First-principles data

Calculations on In4IrSr (No. 63) with r2SCAN yield a heat of formation of -0.46 eV atom⁻¹. With r2SCAN, we obtain for AlNi6Sn (No. 123) a d ln M/d ln V of 1.60 and a bulk modulus of 192 GPa. Calculations on BaNiAl9 (P63/mmc) with r2SCAN yield a nearest-neighbour bond length d(Ni–Al) of 2.47 angstrom and a nearest-neighbour bond length d(Ba–Al) of 3.40 angstrom. With r2SCAN, we obtain for MgRh4CuGa2 (P4/mmm) a heat of formation of -0.57 eV atom⁻¹. With r2SCAN, we obtain for Ag3Au4Ge (No. 139) an interband contribution to ε2 at 0.5 eV of 89, an interband contribution to ε2 at 0.75 eV of 39, an interband contribution to ε2 at 1 eV of 37, an interband contribution to ε2 at 1.25 eV of 37, an interband contribution to ε2 at 1.5 eV of 22 and an interband contribution to ε2 at 2 eV of 15. With r2SCAN + spin-orbit coupling, we obtain for beta-lanthanum scandium borate an energy separation of the spin-split valence bands of 0.00 meV and a spin-splitting energy ΔE (CB) of 10 meV. With r2SCAN, we obtain for GaTi5 (No. 189) a Vzz at the Ga nucleus of -1.35 ×10²¹ V/m², an electric field gradient asymmetry η at the gallium nucleus of 0.00, an abs(CQ) for Ga of 5.56 MHz and a highest zero-field quadrupole resonance frequency of the Ga nuclei of 2.78 MHz. Calculations on CrCmO4 (I4122) with r2SCAN+U yield a hole eff. mass (ab plane) of 13 m_0 and a hole effective mass along the c axis of 1.9 m_0. With r2SCAN, we obtain for Ba2Ge3Sn (No. 69) a theoretical energy band gap of 0.00 eV. With r2SCAN, we obtain for CuMg2Sc3 (No. 123) a Re εr at 633 nm wavelength of -5.9 and an Im(ε) at 633 nm of 13. Calculations on Na2Se4SnZr (No. 10) with r2SCAN+rVV10 yield an ωp of 0.72 eV, a Fermi-surface rms average of vF of 2.40 ×10⁵ m/s, a ρ0λ product of 251 ×10⁻¹⁶ Ω m², a lowest plasma frequency ωp of 0.33 eV, a maximum plasma energy ħω_p of 0.86 eV and a ρ0λ along the best axis of 162 ×10⁻¹⁶ Ω m². Calculations on CsBiO2 (C2/c) with r2SCAN yield an abs(CQ) for Bi of 662 MHz, a highest zero-field quadrupole resonance frequency of the Bi nuclei of 103 MHz, a Vzz at the O nucleus of 8.15 ×10²¹ V/m², an electric field gradient asymmetry η at the oxygen nucleus of 0.40, an abs(CQ) for O of 5.05 MHz and a highest zero-field quadrupole resonance frequency of the O nuclei of 1.47 MHz.